Computed values

orthorhombic SbSBr [No. 62], +2.4% (100) biaxial strain, out-of-plane dimension fixed
functional: PBE+D3(BJ)
reciprocal of the direction-averaged inverse hole effective mass: 0.796 m_e
strain-induced change in total energy: 5.084 meV/atom
average in-plane normal stress (+ tensile, − compressive): 1.264 GPa

AgSbAsI [Pmc21]
functional: PBEsol
mean atomic volume: 27.1 Å3/atom

trigonal Zn$_2$PCl [No. 156]
functional: PBEsol
mean atomic volume: 21.9 Å3/atom

Cu3Al [Pmmn]
functional: WC
theoretical bandgap energy: 0.00 eV

trigonal NbCrRu$_2$N$_4$ [No. 156]
functional: PBEsol
N(E) within ~0.2 eV of E$_F$: 0.816 states/eV per atom
spin polarization near the Fermi level: 27.64 %
largest on-site spin moment: 1.571 μB

monoclinic Au$_4$N$_3$Br$_2$Cl [No. 5], under uniaxial strain of -3% in the [100] direction
functional: r²SCAN
strain-induced change in total energy: 2.901 meV/atom
applied uniaxial stress (σ > 0 for tension): -1.499 GPa

trigonal V$_2$N [No. 164], lattice fixed to that of Ta$_2$N
functional: PET-OMat-S (machine-learned potential)
remark: without LO-TO splitting
maximum zone-center phonon frequency (no LO-TO splitting): 495 cm⁻¹

orthorhombic CsCu$_2$Cl$_3$ [No. 63]
functional: PBE
lowest zone-center optical phonon frequency (negative if imaginary): -64.94 cm⁻¹

NiAgSi4 [P4/mmm], -1% biaxial strain in the (001) plane
functional: PBEsol
a: 3.725 Å
lattice constant c: 6.607 Å
mass per unit volume: 5.052 g/cm3
average nearest-neighbour interatomic distance: 2.392 Å
shortest bond length from Ag to its first coordination sphere: 2.651 Å
maximum distance from Ag to its first-shell neighbors: 2.651 Å

tetragonal InSc$_2$AlN$_4$ [No. 115]
functional: LDA
reciprocal of the direction-averaged inverse hole effective mass: 5.761 m_e

orthorhombic PbH$_2$ [No. 62]
functional: PBE
remark: doubtful: it relaxed to a cell whose proportions differ from the given one's by over 8%
mean atomic volume: 18.4 Å3/atom

cubic perovskite PbSnO$_3$ [No. 221]
functional: r²SCAN
remark: doubtful
reciprocal of the direction-averaged inverse hole effective mass: 1.436 m_e

tetragonal Sr$_2$TiIrS$_6$ [No. 87]
functional: PBE
a: 6.289 Å
lattice constant c: 10.57 Å
mass per unit volume: 4.827 g/cm3
average nearest-neighbour interatomic distance: 2.513 Å
shortest bond length from Ir to its first coordination sphere: 2.358 Å
maximum distance from Ir to its first-shell neighbors: 2.518 Å

tetragonal HfTiZr$_2$S$_8$ [No. 121]
functional: PBE
remark: doubtful
electron effective mass: 0.63 m_e

tetragonal SrAl$_2$PbO$_6$ [No. 123], at 3 GPa
functional: r²SCAN
a: 3.766 Å
lattice constant c: 7.432 Å
mass per unit volume: 7.006 g/cm3
average nearest-neighbour interatomic distance: 2.021 Å
shortest bond length from Pb to its first coordination sphere: 2.589 Å
maximum distance from Pb to its first-shell neighbors: 2.663 Å

rhombohedral ScAgF$_4$ [No. 166]
functional: SevenNet-0 (machine-learned potential)
mean atomic volume: 13.7 Å3/atom